Computed values

Formula, Symmetry, Theory, Remark, ΔE_f [eV per atom]
W2SeTe3, P3m1, PET-OMat-S (machine-learned potential), doubtful: it includes the strain energy of another functional's geometry, -0.17